Computed values

When Ti$_2$Sc$_2$N$_3$ (space group C2/m, #12) is calculated with DFT-r2SCAN, the E$_p$,mid/E$_p$,max of the three principal plasma energies is 0.86, the solar absorptance of a flat surface is 50 %, the light transmittance τ$_v$ of a layer of thickness 200 nm under daylight illumination is 0.00 %, the −ε$_1$/ε$_2$ at 555 nm is 0.00, the R(555 nm) is 48 % and the polarization contrast in reflectance at 555 nm is 12 points.

We ran DFT-r2SCAN on Zn$_{17}$Na$_2$ (space group R$\bar{3}$m, #166) and found that its E$_p$,mid/E$_p$,max of the three principal plasma energies is 1, its solar absorptance of a flat surface is 20 %, its light transmittance τ$_v$ of a layer of thickness 10 nm under daylight illumination is 15 %, its −ε$_1$/ε$_2$ at 633 nm is 0.98, its R(633 nm) is 77 % and its polarization contrast in reflectance at 633 nm is 4 points.

We ran DFT-r2SCAN on WSi (space group P$\bar{6}$m2, #187) and found that its E$_p$,mid/E$_p$,max of the three principal plasma energies is 0.79, its solar absorptance of a flat surface is 51 %, its light transmittance τ$_v$ of a layer of thickness 10 nm under daylight illumination is 39 %, its −ε$_1$/ε$_2$ at 633 nm is 0.00, its R(633 nm) is 40 % and its polarization contrast in reflectance at 633 nm is 0 points.

When Pt$_2$LaSr$_7$ (space group Cmmm, #65) is calculated with DFT-r2SCAN, the E$_p$,mid/E$_p$,max of the three principal plasma energies is 0.93, the solar absorptance of a flat surface is 38 %, the light transmittance τ$_v$ of a layer of thickness 10 nm under daylight illumination is 59 %, the −ε$_1$/ε$_2$ at 633 nm is 1.27, the R(633 nm) is 69 % and the polarization contrast in reflectance at 633 nm is 4 points.

We ran DFT-r2SCAN on Ti$_2$AlO$_4$ (space group Fd$\bar{3}$m, #227) and found that its E$_p$,mid/E$_p$,max of the three principal plasma energies is 1, its solar absorptance of a flat surface is 52 %, its light transmittance τ$_v$ of a layer of thickness 10 nm under daylight illumination is 79 %, its −ε$_1$/ε$_2$ at 633 nm is 1.01, its R(633 nm) is 55 % and its average interband ε$_2$ from 800 to 2500 nm is 22.0.

When Sc$_4$CN$_3$ (space group Pm$\bar{3}$m, #221) is calculated with DFT-r2SCAN, the E$_p$,mid/E$_p$,max of the three principal plasma energies is 1, the solar absorptance of a flat surface is 60 %, the light transmittance τ$_v$ of a layer of thickness 10 nm under daylight illumination is 59 %, the −ε$_1$/ε$_2$ at 633 nm is 0.00, the R(633 nm) is 24 % and the polarization contrast in reflectance at 633 nm is 0 points.

When Fe$_2$Mn$_3$Ge$_3$ (space group P6$_3$/mcm, #193) is calculated with DFT-r2SCAN, the E$_p$,mid/E$_p$,max of the three principal plasma energies is 0.78, the solar absorptance of a flat surface is 43 %, the light transmittance τ$_v$ of a layer of thickness 10 nm under daylight illumination is 26 %, the −ε$_1$/ε$_2$ at 532 nm is 0.00, the R(532 nm) is 51 % and the polarization contrast in reflectance at 532 nm is 3 points.

We ran DFT-r2SCAN on Ti10O13N3 (space group Cmcm) and found that its E$_p$,mid/E$_p$,max of the three principal plasma energies is 0.20, its solar absorptance of a flat surface is 68 %, its light transmittance τ$_v$ of a layer of thickness 200 nm under daylight illumination is 5 %, its −ε$_1$/ε$_2$ at 555 nm is 0.00, its R(555 nm) is 13 % and its polarization contrast in reflectance at 555 nm is 6 points.

When WC-type MoN (space group P-6m2) is calculated with r2SCAN+rVV10, the E$_p$,mid/E$_p$,max of the three principal plasma energies is 0.86, the solar absorptance of a flat surface is 33 %, the light transmittance τ$_v$ of a layer of thickness 10 nm under daylight illumination is 54 %, the −ε$_1$/ε$_2$ at 633 nm is 1.31, the R(633 nm) is 65 % and the polarization contrast in reflectance at 633 nm is 23 points.

When AlInO$_2$ (space group R$\bar{3}$m, #166) is calculated with DFT-r2SCAN (remark: only rough, in a semimetal), the E$_p$,mid/E$_p$,max of the three principal plasma energies is 1.

We ran DFT-r2SCAN on Cu$_7$Ge$_2$ (space group P$\bar{6}$2m, #189) and found that its E$_p$,mid/E$_p$,max of the three principal plasma energies is 0.98, its solar absorptance of a flat surface is 26 %, its light transmittance τ$_v$ of a layer of thickness 10 nm under daylight illumination is 25 %, its −ε$_1$/ε$_2$ at 633 nm is 0.67, its R(633 nm) is 65 % and its polarization contrast in reflectance at 633 nm is 21 points.

When Ga$_2$NiNa (space group Cmcm, #63) is calculated with r2SCAN+rVV10, the E$_p$,mid/E$_p$,max of the three principal plasma energies is 0.83, the solar absorptance of a flat surface is 36 %, the light transmittance τ$_v$ of a layer of thickness 10 nm under daylight illumination is 40 %, the −ε$_1$/ε$_2$ at 633 nm is 0.81, the R(633 nm) is 65 % and the polarization contrast in reflectance at 633 nm is 25 points.

We ran DFT-r2SCAN on Mg2VCO2 (space group I4/mmm) and found that its E$_p$,mid/E$_p$,max of the three principal plasma energies is 1, its solar absorptance of a flat surface is 65 %, its light transmittance τ$_v$ of a layer of thickness 200 nm under daylight illumination is 0.00 %, its −ε$_1$/ε$_2$ at 555 nm is 0.00, its R(555 nm) is 24 % and its polarization contrast in reflectance at 555 nm is 1 points.